## V2GeC MAX phase
LDA results
volume per atom: 11.2 A^3/atom

## sulvanite copper niobium selenide
PBE0 results
volume per atom: 23.6 A^3/atom